First-principles data

- SiCl₂N(CH₃)₂_ads → SiClN(CH₃)₂_ads + Cl_ads on silicon-terminated tetragonal WSi₂(112): optB88-vdW//rev-vdW-DF2 (remark: not checked against measurements) reaction energy for separately adsorbed reactants and products -0.07 eV
- gaseous AlCl2(NEtMe), name: dichloro(ethylmethylamido)aluminium: ωB97M-V//ωB97X-D3(BJ) first vertical ionization energy 8.77 eV
- Σ75 (7-51)[11-2] symmetric tilt grain boundary in CsCl-type IrAl: PBEsol + Landauer transport (remark: the same calculation in r2SCAN missed its lab check on pure metals' clean boundaries; may not be converged) ASR (area-specific resistance) 6.46 fΩ m², mean electron reflectivity 67.8 %, Landauer conductance per unit cross-sectional area 0.1051 ×10¹⁵ S/m²
- GeTe (#160), polar rhombohedral structure, in tension along [0001], other stresses relaxed: HSE06 on r2SCAN geometries (remark: on a coarse k-mesh that may miss the band edges) Eg at the highest stress reached with r2SCAN 0.80 eV